Fr₂ZnH₄ (space group I4/mmm, #139) by DFT (PBEsol) -> theoretical lowest direct bandgap 1.450 eV